Mo2WTaN4 (C2, #5), neutral N self-interstitial, 24-atom cell, μi = μi(pure element) / SOGGA (remark: doubtful: it includes the strain energy of another functional's geometry) / energy of formation: 2.27 eV
AlGa4La5 (P4/mmm, #123), (101) face, 7.3 Å thick film / DFT-HSE06 / theoretical band gap: 0.00 eV
RhAsP (P21/c), (001) surface, 5.5 Å film / DFT-r2SCAN / surface energy γ: 1.23 J/m^2
GaSb, (100) surface slab, thickness ~14 Å, P replacing the outermost Sb atoms / DFT-PBEsol / density of states N(E) averaged over approximately EF ± 0.2 eV: 0.410 states/eV per atom
MgPd2Cu (P4/mmm) / HISS / density of states N(E) averaged over approximately EF ± 0.4 eV: 0.184 states/eV per atom
Ni2MgP2 (I4/mmm, #139), (100) face, 9.6 Å thick film / DFT-PBEsol / surface energy γ: 1.24 J/m^2
Pd2Ag7 (P-62m), In substituting for Ag (13-fold site), 1 in 21 / r2SCAN+rVV10 (remark: doubtful: it includes the strain energy of another functional's geometry) / ΔE_sub: -0.76 eV
MgNiO3 (R-3), (0001) surface, 18.0 Å film / TASK (remark: doubtful: the cell may not be fully relaxed) / ionisation energy: 7.09 eV
hcp Ag (P6_3/mmc, #194), substitutional Mo dopant, on 1 of 36 sublattice sites / DFT (LDA) / density of states N(E) averaged over approximately EF ± 0.4 eV: 0.370 states/eV per atom / spin polarization near EF: -2.22 % / net μ_spin per cell: 2.077 Bohr magnetons / maximum site-projected spin moment: 1.922 Bohr magnetons
RhLaMgSi2 (I-4m2, #119) / DFT-PBEsol / cell volume per atom: 18.4 A^3/atom
AgPdY2 (P4/mmm, #123), (110) face, 19.8 Å thick film / DFT-PBEsol (remark: doubtful) / density of states N(E) averaged over approximately EF ± 0.2 eV: 0.728 states/eV per atom
CoMnO4 (C2/m, #12) / rVV10 (remark: doubtful) / ΔEf: -1.41 eV/atom